Compound  Symmetry  Functional  Result
BaIrO3  Cmcm  r2SCAN meta-GGA  D(EF) with spin-orbit interaction 0.37 per eV per atom
K6EuI8  Fm-3m  r2SCAN+rVV10  splitting between the top valence band and the next same-spin band 0.00 eV; ΔE to VB top of opposite spin 2.98 eV
Rh2SnSb  Pmc21  r2SCAN meta-GGA  plasma energy ħω_p 3.51 eV; rms band velocity at the Fermi level 7.20 ×10⁵ m/s; ρ0 × λ 29.4 ×10⁻¹⁶ Ω m²; lowest plasma frequency ωp 2.65 eV; maximum plasma frequency 4.69 eV; ρ0λ along the best axis 16.7 ×10⁻¹⁶ Ω m²
Cu2AgAu6  C2/m  r2SCAN meta-GGA  elastic stiffness constant C11 178 GPa; elastic stiffness constant C12 141 GPa; elastic stiffness constant C13 121 GPa; elastic stiffness constant C22 162 GPa; elastic stiffness constant C23 147 GPa; elastic stiffness constant C33 168 GPa
C5H5NO3S  P21/c  r2SCAN+rVV10 shifted to the HSE06 gap  direct optical absorption onset E_onset at 1 μm⁻¹ 4.47 eV; calculated blueshift of the absorption onset from the bandgap 0.21 eV; direct optical absorption onset E_onset at 10 μm⁻¹ 5.09 eV; direct contribution to the absorption coefficient at 589 nm 0.00 per μm; theoretical maximum power conversion efficiency of a 0.5 μm thick solar cell from direct absorption 0.0 %
ThHf2N4  Cmcm  r2SCAN meta-GGA  real part of the dielectric function at 633 nm 10; imaginary part of the dielectric function at 633 nm 2.7
YbPd2As2  I4/mmm  r2SCAN meta-GGA  wavelength of the reflectance dip 740 nm; reflectivity at the bottom of the spectral dip 44 %
Sr3AcMn2O8  Amm2  r2SCAN+U  transport spin polarization 100 %